DFT results

Within HSE06-D3(BJ)//r²SCAN+rVV10, bis(2,4-dimethylpentadienyl)ruthenium adsorbed on a full inhibitor layer of acetic acid (bound by AcOH + OH* → C2H3O2* + H2O; 0.7 per nm²) on model SiOCH: methylated a-SiO₂, 2.8 Si-CH₃ nm⁻², 1.4 OH nm⁻² (1.45 nm² cell) (remark: not checked against measurements; one patch of a glass that a learned potential made; the slab may have a lower form) is found to have a molecular adsorption energy (negative if bound) of -0.72 eV.
(cyclopentadienyl)tris(dimethylamido)hafnium adsorbed on a full inhibitor layer of bis(dimethylamino)dimethylsilane (bound by SiMe2(NMe2)2 → SiC4H12N* + C2H6N*; 1.3 per nm²) on bare W(110) (1.48 nm² cell) was studied in optB88-vdW//r²SCAN+rVV10 (remark: not checked against measurements), where its molecular adsorption energy (negative if bound) equals -0.90 eV.
Within optB88-vdW//r²SCAN+rVV10, ethanethiol adsorbed on pristine Ru(0001) (1.01 nm² cell) (remark: not checked against measurements) is found to have a molecular adsorption energy (negative if bound) of -1.60 eV.
MoO2Cl2 adsorbed on a full inhibitor layer of butylphosphonic acid (bound by BuPO3H2 → PC4H10O3* + ½ H2; 5.4 per nm²), less one molecule per cell, on bare Cu(111) (1.48 nm² cell) was studied in rev-vdW-DF2//r²SCAN+rVV10 (remark: not checked against measurements; the reference layer relaxed to a lower form), where its molecular adsorption energy (negative if bound) equals -0.36 eV.